Within RPBE, Zn at the (310)[001] Σ5 STGB of bcc W (segregant areal density 1.26 nm^-2) (remark: the same calculation in r2SCAN missed its lab check) is found to have a segregation energy at the most stable site, relative to the most stable site in bulk W (negative = bound) of -0.52 eV.